Simulation summary

Within rSCAN, orthorhombic Mo1 N2 W1 (space group Pmc2$_{1}$, no. 26) ((010) plane strained biaxially by -2.4%) is found to have a volume of 9.8 Å³ per atom.
6H-ZnSe (uniaxial strain ε = +3% along [1$\bar{1}$00]) was studied in Stillinger-Weber (force field), where its energy relative to the unstrained cell equals 4.912 meV/atom and its uniaxial stress, positive in tension equals 2.408 GPa.
Within hybrid DFT (HSE06), InAlN2 (space group R3m) is found to have a calculated band gap of 1.94 eV. Measurements on Al0.5In0.5N (alloy, wurtzite, P63mc) find an optical gap of 2.56 eV (film, sputtered on sapphire, degenerate n-type 10^20-10^21 cm-3, Burstein-Moss shifted).
Within revPBE, hexagonal Nb1 P3 Ta2 (space group P$\bar{6}$, no. 174) is found to have a density of states within about 0.2 eV of the Fermi level of 0.414 states/eV per atom.